rev-vdW-DF2//r2SCAN+rVV10 run on bare Ru(0001), HfCl4 adsorbed on a full inhibitor layer of ethanol (bound by EtOH → C2H5O* + ½ H2; 5.7 per nm²), 1.57 nm² cell (remark: not checked against measurements; it binds more strongly between the inhibitors) finished: molecular ΔE_ads (negative for binding) = -0.31 eV
rev-vdW-DF2//r2SCAN+rVV10 run on non-crystalline Al2O3 with 7.2 surface OH groups per square nanometer, MoO2Cl2 adsorbed on a full inhibitor layer of butanoic acid (bound by nPrCOOH + OH* → C4H7O2* + H2O; 4.5 per nm²), less one molecule per cell,, 1.11 nm² cell (remark: not checked against measurements; one patch of a glass that a learned potential made; the reference layer relaxed to a lower form; the slab has a lower form) finished: molecular ΔE_ads (negative for binding) = -1.02 eV
r2SCAN+rVV10 run on Co(0001) surface with a full monolayer of hydrogen adsorbed at fcc sites, MoO2Cl2 adsorbed, 0.84 nm² cell (remark: not checked against measurements) finished: molecular ΔE_ads (negative for binding) = -0.46 eV
rev-vdW-DF2//r2SCAN+rVV10 run on chlorinated monoclinic HfO2(-111), with 2.3 terminal Cl and 6.9 bridging Cl per nm², aniline adsorbed, 1.31 nm² cell (remark: not checked against measurements; includes the strain of a crowded layer) finished: molecular ΔE_ads (negative for binding) = -0.60 eV
r2SCAN+rVV10 run on clean (100) surface of TiN, tricarbonyl(1,3-cyclohexadiene)ruthenium adsorbed on a full inhibitor layer of trimethoxy(propyl)silane (bound by Si(nPr)(OMe)3 → SiC5H13O2* + CH3O*; 1.7 per nm²), less one molecule per cell,, 1.78 nm² cell (remark: not checked against measurements) finished: molecular ΔE_ads (negative for binding) = -1.07 eV
rev-vdW-DF2//r2SCAN+rVV10 run on bare W(110) slab, MoF6 adsorbed on a full inhibitor layer of butanal (bound by butanal → C4H7O* + ½ H2; 4.0 per nm²), 1.48 nm² cell (remark: not checked against measurements; the adsorbed precursor is ionized, so this holds only at about one per cell) finished: molecular ΔE_ads (negative for binding) = -0.89 eV
HSE06-D3(BJ)//r2SCAN+rVV10 run on (101)-oriented α-cristobalite SiO2 capped with 4.9 NH2 per nm² of surface, Mo(CO)6 adsorbed, 1.63 nm² cell (remark: not checked against measurements; the slab has a lower form; the surface is metastable, as it has a lower form) finished: molecular ΔE_ads (negative for binding) = -0.56 eV
optB88-vdW//r2SCAN+rVV10 run on Ge(100)-(2×1), with one H on each dimer atom, Si2H6 adsorbed, 1.28 nm² cell (remark: not checked against measurements) finished: molecular ΔE_ads (negative for binding) = -0.46 eV
optB88-vdW//r2SCAN+rVV10 run on hydroxylated hexagonal La2O3(0001) (10.0 OH/nm²), bis(ethylcyclopentadienyl)ruthenium adsorbed, 1.20 nm² cell (remark: not checked against measurements; the slab has a lower form; the surface has many forms, and lower ones may exist) finished: molecular ΔE_ads (negative for binding) = -1.09 eV
ωB97M-V//r2SCAN+rVV10 run on hydroxylated (-111) surface of monoclinic ZrO2, with 4.5 bridging OH groups per nm², tetrakis(dimethylamido)zirconium adsorbed on a full inhibitor layer of aniline (bound by aniline + OH* → C6H6N* + H2O; 2.3 per nm²), less one molecule per cell,, 1.33 nm² cell (remark: not checked against measurements) finished: molecular ΔE_ads (negative for binding) = -2.46 eV
r2SCAN+rVV10 run on bare Cu(111), pentakis(dimethylamido)tantalum adsorbed on a full inhibitor layer of aniline (bound by aniline → C6H6N* + ½ H2; 5.4 per nm²), less one molecule per cell,, 1.48 nm² cell (remark: not checked against measurements) finished: molecular ΔE_ads (negative for binding) = -0.67 eV
r2SCAN+rVV10 run on a-MoO3 with 4.1 OH/nm² (Mo native oxide model), tetrakis(dimethylamido)hafnium adsorbed on a full inhibitor layer of butylphosphonic acid (bound by BuPO3H2 + OH* → PC4H10O3* + H2O; 3.4 per nm²), less one molecule per cell,, 1.46 nm² cell (remark: not checked against measurements; may be too low, as electrons probably enter the slab's coarsely sampled conduction band; one patch of a glass that a learned potential made; the reference layer relaxed to a lower form) finished: molecular ΔE_ads (negative for binding) = -1.95 eV
RPBE//r2SCAN+rVV10 run on clean TiSi2(001) with the C54 structure, H2 adsorbed on a full inhibitor layer of aniline (bound by aniline → C6H6N* + H*; 4.5 per nm²), 1.57 nm² cell (remark: r2SCAN+rVV10 missed its lab check on layers' densities and losses; the slab has a lower form) finished: molecular ΔE_ads (negative for binding) = 0.18 eV
optB88-vdW//r2SCAN+rVV10 run on bare Ta(110), HfCl4 adsorbed on a full inhibitor layer of aniline (bound by aniline → C6H6N* + ½ H2; 2.4 per nm²), 1.23 nm² cell (remark: not checked against measurements) finished: molecular ΔE_ads (negative for binding) = -0.91 eV
optB88-vdW//r2SCAN+rVV10 run on non-crystalline Ta2O5 with 4.7 surface OH groups per square nanometer, H2O adsorbed on a full inhibitor layer of ethanol (bound by EtOH + OH* → C2H5O* + H2O; 4.7 per nm²), 1.27 nm² cell (remark: r2SCAN+rVV10 missed its lab check on layers' densities and losses; one patch of a glass that a learned potential made; the slab has a lower form) finished: molecular ΔE_ads (negative for binding) = -0.67 eV
rev-vdW-DF2//r2SCAN+rVV10 run on Si(100)-(2×1), with one OH and one H on each dimer, and every OH on the same side of the row, tricarbonyl(trimethylenemethane)ruthenium adsorbed on a full inhibitor layer of (dimethylamino)trimethylsilane (bound by SiMe3(NMe2) + H* → SiC3H9* + C2H7N; 3.4 per nm²), less one molecule per cell,, 1.18 nm² cell (remark: not checked against measurements) finished: molecular ΔE_ads (negative for binding) = -0.70 eV